DFT results

transition-state theory on r2SCAN+rVV10 predicts that the reaction O-H* + MoCl5 → O-MoCl4* + HCl at a full inhibitor layer of (dimethylamino)trimethylsilane (bound by SiMe3(NMe2) + H* → SiC3H9* + C2H7N; 3.1 per nm²), less one molecule per cell, on HfO₂(1̄11) (monoclinic, hydroxylated, terminal OH 2.3/nm², bridging OH 2.3/nm²) (in-plane cell area 1.31 nm², pressure of the gas 10 Pa) (remark: not checked against measurements; from a constrained structure, not a true saddle; the reference layer relaxed to a lower form; with estimated vibrations) has a Arrhenius activation energy of the reaction from the adsorbed state (400 °C) of 0.54 eV, a log10 of the prefactor of the reaction from the adsorbed state in s⁻¹ (400 °C) of 15.0, a log10 of the rate constant of the reaction from the adsorbed state in s⁻¹ (400 °C) of 11.0 and a log10 of the reaction probability per collision (400 °C) of -0.2.

HSE06-D3(BJ)//r2SCAN+rVV10 gives the reaction O-H* + HfCp(NMe2)3 → O-Hf(NMe2)3* + CpH (HfCp(NMe2)3 = (cyclopentadienyl)tris(dimethylamido)hafnium) on amorphous InGaZnO₄ surface bearing 6.9 OH groups per nm² (surface cell area 1.16 nm²) (remark: not checked against measurements; one patch of a glass that a learned potential made; the slab has a lower form) a reaction energy (from the separated reactants to the adsorbed products) of -2.15 eV, a reaction energy (from the separated reactants to the separated products) of -1.91 eV, a reaction energy (from the separated reactants to the separated products, with the surface annealed) of -2.24 eV and a desorption energy of the gaseous product of 0.24 eV.

HSE06-D3(BJ)//r2SCAN+rVV10 predicts that the reaction Ru(CO)3(tmm·H)* + H2 → RuH(CO)3(tmm·H)* + H* (with that H on an atom that held the fragment) on amorphous WO3 with 4.1 OH per nm² (a model of tungsten's native oxide), carrying the product of O-H* + Ru(tmm)(CO)3 → O-Ru(CO)3(tmm·H)* (surface cell area 1.46 nm²) (remark: not checked against measurements; a product has no bond to the surface, and might desorb; one patch of a glass that a learned potential made; other bonds change too) has a reaction energy (from the separated reactants to the adsorbed products, with the surface annealed) of -0.38 eV.

optB88-vdW//r2SCAN+rVV10 gives the reaction Mo(cht)(CO)3 → Mo(cht)(CO)2* + CO* (Mo(cht)(CO)3 = tricarbonyl(cycloheptatriene)molybdenum) at a full inhibitor layer of butanethiol (bound by BuSH → C4H9S* + ½ H2; 6.1 per nm²) on bare W(110) (1.48 nm² cell) (remark: not checked against measurements; from a constrained structure, not a true saddle; the inhibitors move aside, over an unknown barrier) a transition-state energy (relative to the separated reactants) of 7.56 eV and a shift of the transition-state energy by the inhibitor (inhibited less uninhibited surface, each at its best site) of 12.38 eV.

r2SCAN+rVV10 predicts that the reaction [C5H7O2]* + Ru(tmm)(CO)3 → [C5H7O2]Ru(tmm)(CO)2* + CO (Ru(tmm)(CO)3 = tricarbonyl(trimethylenemethane)ruthenium) at a full inhibitor layer of acetylacetone (enol) (bound by Hacac + OH* → C5H7O2* + H2O; 2.5 per nm²) on disordered RuO2 layer on Ru(0001), with 3.8 OH per nm² (a model of ruthenium's native oxide) (1.57 nm² cell) (remark: not checked against measurements; one patch of a glass that a learned potential made) has a transition-state energy (relative to the separated reactants) of 0.63 eV, an activation barrier (from the adsorbed state) of 1.61 eV, a reaction energy (from the separated reactants to the adsorbed products) of 0.21 eV and a reaction energy (from the separated reactants to the separated products) of 0.57 eV.

r2SCAN+rVV10 gives H2 adsorbed on a full inhibitor layer of 1,3-dimethylimidazol-2-ylidene (bound by IMe → C5H7N2* + ½ H2; 3.4 per nm²) on clean (111) surface of copper (surface cell area 1.48 nm²) a change in the cell's dipole moment on adsorption (positive if its positive end points outward) of -0.01 e Å, a change in work function on adsorption of 0.02 eV, a zero-point correction to the adsorption energy of 0.04 eV and a harmonic entropy of adsorption (250 °C, 1 bar) of -63 J/(mol K).

transition-state theory on r2SCAN+rVV10 predicts that Mo(CO)6 adsorbed on clean (100)-oriented TiC surface (surface cell area 1.21 nm²) (remark: not checked against measurements) has a Arrhenius activation energy of molecular desorption (250 °C) of 1.44 eV, a log10 of the prefactor of molecular desorption in s⁻¹ (250 °C) of 20.1, a log10 of the rate constant of molecular desorption in s⁻¹ (150 °C) of 2.9, a log10 of the rate constant of molecular desorption in s⁻¹ (250 °C) of 6.2, a log10 of the rate constant of molecular desorption in s⁻¹ (350 °C) of 8.4 and a log10 of the rate constant of molecular desorption in s⁻¹ (450 °C) of 10.0.

optB88-vdW//r2SCAN+rVV10 predicts that the reaction Si-H* + Ru(tmm)(CO)3 → Si-Ru(CO)3(tmm·H)* (Ru(tmm)(CO)3 = tricarbonyl(trimethylenemethane)ruthenium) on (0001) face of beta-Si₃N₄ carrying 6.0 silicon-hydrogen bonds and 6.0 NH groups per square nanometre (surface cell area 1.50 nm²) (remark: not checked against measurements) has a reaction energy (from the separated reactants to the adsorbed products) of 0.14 eV.

transition-state theory on rev-vdW-DF2//r2SCAN+rVV10 predicts that MoO2Cl2 adsorbed on a full inhibitor layer of (dimethylamino)trimethylsilane (bound by SiMe3(NMe2) → SiC5H14N* + ½ H2; 2.2 per nm²) on clean (101̄0) surface of ruthenium (in-plane cell area 0.92 nm², pressure of the gas 10 Pa) (remark: not checked against measurements; its electronic state is in doubt; r2SCAN+rVV10's magnetism here may be an artefact; with estimated vibrations) has a log10 of the equilibrium fractional coverage by the intact molecule, ignoring reactions (400 °C) of 0.0.

ωB97M-V//r2SCAN+rVV10 predicts that the reaction O-H* + Ni(dmap)2 → O-Ni(dmap)* + Hdmap (Ni(dmap)2 = bis(1-dimethylamino-2-propoxo)nickel) at a full inhibitor layer of (dimethylamino)trimethylsilane (bound by SiMe3(NMe2) + H* → SiC3H9* + C2H7N; 2.8 per nm²) on amorphous SiO₂ surface bearing 4.1 OH groups per nm² (surface cell area 1.45 nm²) (remark: not checked against measurements; from a constrained structure, not a true saddle; its electronic state is in doubt; one patch of a glass that a learned potential made; the slab has a lower form) has a transition-state energy (relative to the separated reactants) of 1.85 eV and a shift of the transition-state energy by the inhibitor (inhibited less uninhibited surface, each at its best site) of 3.48 eV.

r2SCAN+rVV10 predicts that WCl5 adsorbed on O-terminated TiN(111) with 1 ML O on the sites of the next N layer and H on 1/3 of the O atoms (surface cell area 0.93 nm²) (remark: not checked against measurements; crowded by its periodic images; includes a surface proton's move; the adsorbed molecule is an ion) has a molecular adsorption energy (negative if bound) of -1.60 eV.

optB88-vdW//r2SCAN+rVV10 predicts that the reaction Si-H* + HfCl4 → Si-Cl* + HfHCl3 on Si(110) slab with one H adsorbed on each Si atom of the top layer (surface cell area 1.25 nm²) (remark: not checked against measurements) has a reaction energy (from the separated reactants to the adsorbed products) of 0.59 eV, a reaction energy (from the separated reactants to the separated products) of 1.12 eV and a desorption energy of the gaseous product of 0.53 eV.

HSE06-D3(BJ)//r2SCAN+rVV10 predicts that the reaction PH2(tBu) → PH(tBu)* + H* (PH2(tBu) = (tert-butyl)phosphine) on 2×1-reconstructed Ge(100) with both atoms of each dimer terminated by one H apiece (surface cell area 1.28 nm²) (remark: r2SCAN+rVV10 missed its lab check on barriers) has an activation barrier (from the adsorbed state) of 1.08 eV and a transition-state energy (relative to the separated reactants) of 0.61 eV.

rev-vdW-DF2//r2SCAN+rVV10 predicts that the reaction Ru(chd)(CO)2* + H2 → Ru(chd)(CO)2(H2) (which leaves the surface) on amorphous Al₂O₃ surface with 7.2 OH per nm², after dissociative adsorption Ru(chd)(CO)₃ → Ru(chd)(CO)₂* + CO (surface cell area 1.11 nm²) (remark: not checked against measurements; one patch of a glass that a learned potential made; the saddle may be that of another motion; the slab has a lower form) has an activation barrier (from the adsorbed state) of 0.67 eV and a transition-state energy (relative to the separated reactants) of 0.58 eV.

r2SCAN+rVV10 predicts that MoCl5 adsorbed on a full inhibitor layer of FC6H4NH2 (bound by FC6H4NH2 → C6H5NF* + ½ H2; 2.6 per nm²), less one molecule per cell, on bare Mo(110) (1.54 nm² cell) (remark: its electronic state is in doubt) has a shortest distance from the molecule's Cl to the surface's Mo of 2.44 Å, a shortest distance from the molecule's Mo to the surface's Mo of 2.63 Å, a height of the precursor's Mo above the undisturbed layer's top heavy atom of -0.8 Å and a net Bader charge of the adsorbed molecule of -1.78 e.

optB88-vdW//r2SCAN+rVV10 predicts that the reaction Si-H* + Ru(dmbd)(CO)3 → Si-Ru(CO)3(dmbd·H)* (Ru(dmbd)(CO)3 = tricarbonyl(2,3-dimethylbutadiene)ruthenium) on Si₀.₅Ge₀.₅(100)-(2×1) with the dangling bond of each dimer atom saturated by one H (surface cell area 1.22 nm²) (remark: r2SCAN+rVV10 missed its lab check on barriers; one random arrangement of the alloy; the saddle may be that of another motion) has an activation barrier (from the adsorbed state) of 1.33 eV and a transition-state energy (relative to the separated reactants) of 0.61 eV.

transition-state theory on ωB97M-V//r2SCAN+rVV10 predicts that the reaction [C4H10O3P]* + Ru(tmm)(CO)3 → [C4H10O3P]Ru(tmm)(CO)2* + CO (Ru(tmm)(CO)3 = tricarbonyl(trimethylenemethane)ruthenium) at a full inhibitor layer of butylphosphonic acid (bound by BuPO3H2 + OH* → PC4H10O3* + H2O; 4.7 per nm²) on amorphous Ta₂O₅ surface bearing 4.7 OH groups per nm² (in-plane cell area 1.27 nm², pressure of the gas 10 Pa) (remark: not checked against measurements; one patch of a glass that a learned potential made; the separated products may be too high; the slab has a lower form; with estimated vibrations) has a Arrhenius activation energy of desorption of the gaseous product (250 °C) of 0.11 eV and a log10 of the rate constant of desorption of the gaseous product in s⁻¹ (250 °C) of 11.5.

RPBE//r2SCAN+rVV10 gives the reaction Hf(OiPr)4 → C12H27HfO4* + H* (by C-H scission; Hf(OiPr)4 = tetraisopropoxohafnium) on clean (0001) surface of cobalt (surface cell area 1.47 nm²) (remark: not checked against measurements) a reaction energy (from the separated reactants to the adsorbed products) of 1.54 eV.

rev-vdW-DF2//r2SCAN+rVV10 gives tricarbonyl(trimethylenemethane)ruthenium adsorbed on a full inhibitor layer of butylphosphonic acid (bound by BuPO3H2 → PC4H10O3* + H*; 2.8 per nm²) on native cobalt oxide, modelled as wurtzite CoO(0001) with 5.7 bridging OH/nm² (surface cell area 1.40 nm²) (remark: not checked against measurements; this method nearly closes the oxide's gap) a molecular adsorption energy (negative if bound) of -0.52 eV.

transition-state theory on r2SCAN+rVV10 predicts that the reaction O-H* + Ru(EtCp)2 → O-Ru(EtCp)* + EtCpH (Ru(EtCp)2 = bis(ethylcyclopentadienyl)ruthenium) at a full inhibitor layer of (dimethylamino)trimethylsilane (bound by SiMe3(NMe2) + H* → SiC3H9* + C2H7N; 2.3 per nm²), less one molecule per cell, on hydroxylated rutile-type SnO₂(110) with 4.7 μ1-OH and 4.7 μ2-OH per nm² (in-plane cell area 1.29 nm², pressure of the gas 10 Pa) (remark: not checked against measurements; from a constrained structure, not a true saddle; sensitive to the slab's thickness; with estimated vibrations) has a log10 of the prefactor of the reaction from the adsorbed state in s⁻¹ (250 °C) of 14.4, a log10 of the reverse rate constant in s⁻¹ (250 °C) of 4.2 and a log10 of the forward rate per site in s⁻¹, ignoring the reverse reaction (250 °C) of -13.7.

transition-state theory on HSE06-D3(BJ)//r2SCAN+rVV10 (no better than guessing on published processes) predicts that the initial uptake of (1-ethyl-1,4-cyclohexadiene)(ethylbenzene)ruthenium with no inhibitor on a-WO₃ (4.1 OH/nm², model of W native oxide) vs. a-SiO₂ (4.1 OH/nm²) (partial pressure of the precursor: 10 Pa) (remark: r2SCAN+rVV10 missed its lab check on sticking probabilities; first steps on ideal surfaces, not a film's selectivity; one patch of a glass that a learned potential made; the limits are for a further step that takes 1 s or no time; the reference surface relaxed to a lower form; the slab has a lower form; this approach missed its lab check on selectivity; uptake on SiO2 is rough; uptake on oxidised W is rough) has a lower limit of log10 of the uptake rate on oxidised W over that on SiO2 (150 °C) of -3.5, a lower limit of log10 of the uptake rate on oxidised W over that on SiO2 (250 °C) of -6.2, a lower limit of log10 of the uptake rate on oxidised W over that on SiO2 (350 °C) of -6.2, a upper limit of log10 of the uptake rate on oxidised W over that on SiO2 (150 °C) of 4.9, a upper limit of log10 of the uptake rate on oxidised W over that on SiO2 (250 °C) of 7.1 and a upper limit of log10 of the uptake rate on oxidised W over that on SiO2 (350 °C) of 7.3.